Simulation summary

formula; system; method; remark; energy relative to AbbA BccB stacking at -2 V/nm [meV per unit cell]; energy relative to AbbA BccB stacking at -1 V/nm [meV per unit cell]; energy relative to AbbA BccB stacking at -0.4 V/nm [meV per unit cell]; energy relative to AbbA BccB stacking at 0 V/nm [meV per unit cell]; energy relative to AbbA BccB stacking at 0.4 V/nm [meV per unit cell]; energy relative to AbbA BccB stacking at 1 V/nm [meV per unit cell]
a parallel bilayer of GaS midway between AbbA BccB and AbbA CaaC stacking; sites lettered from the bottom, anions in capitals, in an applied vertical field D/ε0, positive upward, atoms held fixed; rev-vdW-DF2; not checked against measurements; 13.52; 13.44; 13.39; 13.35; 13.31; 13.24